{"compound": "amorphous SiO2 between W(110) electrodes with 1.8 more O per nm²", "system": "O atom (bonded to 1 Si at 1.61 Å and 1 W at 1.95 Å with an angle of 135°; 2.2 Å into the amorphous SiO2 from the electrode's outer plane) in a stack", "method": "r2SCAN ΔSCF", "remark": "atoms' shifts narrowly missed their lab check; one small model of the interface; the stack has a lower, rebuilt form; the shift's zero is unsure by a few tenths of an eV", "core-level O 1s binding-energy shift (relative to the mean line 3 to 5.5 Å from the metal in the amorphous SiO2) [eV]": -1.68}
{"compound": "gaseous Ge(NH2)", "system": "name: amidogermanium", "method": "binary-encounter-Bethe (BEB) theory on Hartree-Fock orbitals with an ωB97M-V threshold", "remark": "not checked against measurements", "total electron-impact ionization cross section at 8 eV [Å²]": 0.353, "total electron-impact ionization cross section at 10 eV [Å²]": 0.903, "total electron-impact ionization cross section at 12 eV [Å²]": 1.51, "total electron-impact ionization cross section at 15 eV [Å²]": 2.61, "total electron-impact ionization cross section at 20 eV [Å²]": 4.00, "total electron-impact ionization cross section at 30 eV [Å²]": 5.73}
{"compound": "ZnInGaO4", "space_group": "R3m, no. 160", "system": "Fe_Ga center", "method": "HSE06", "remark": "this method missed its lab check", "highest stable charge [e]": 1, "lowest stable charge [e]": 0.00}
{"compound": "Ru", "space_group": "P6_3/mmc, no. 194", "system": "N adatom on the (0001) surface, hcp-hollow adsorption of N at the close-packed B ledge (triangular riser), binding to 1 Ru at its foot and 2 in the terrace, line density 1/(8.1 Å), unreconstructed (01-19) vicinal face, terraces of mean width 10.5 Å bounded alternately by A and B ledges", "method": "r2SCAN+rVV10 on rescaled PBEsol geometries", "remark": "not checked against measurements", "energy relative to its best terrace site [eV]": 0.49}
{"compound": "loss of OH from GeO(OH)2 to give GeO(OH) in the gas phase", "method": "B2GP-PLYP-D3(BJ)//ωB97X-D3(BJ)", "remark": "not checked against measurements", "bond dissociation energy at 0 K [eV]": 4.10}
{"compound": "a Ga vacancy near the interface of Al2O3 on GaN(0001)", "system": "4.2 Å into the GaN from interface 2, the N face, (000-1), of GaN against Al2O3, at a site bonded to 4 N", "method": "HISS", "remark": "one site in one model; the same calculation in HSE06 missed its lab check", "transition level above valence band of GaN (0/-1) [eV]": 1.82, "transition level above valence band of GaN (-1/-2) [eV]": 2.24, "transition level above valence band of GaN (-2/-3) [eV]": 2.63}
{"compound": "added Mg atom in a-MgSiO3", "system": "total charge +2, sample mean over the set of cells", "method": "r2SCAN", "remark": "not checked against measurements; a learned potential made the glass", "barrier to migrate 10 Å from its lowest site [eV]": 2.31}
{"compound": "monoclinic HfO2, space group P21/c, with Ti substituted on 6.25% of the cation sublattice", "system": "-3% biaxial strain relative to the polar phase's (001) plane, lowest-energy orientation for this phase, one Hf30Ti2O64 SQS cell", "method": "r2SCAN", "remark": "not checked against measurements", "energy relative to the polar Pca21 film [meV per formula unit]": -60.3}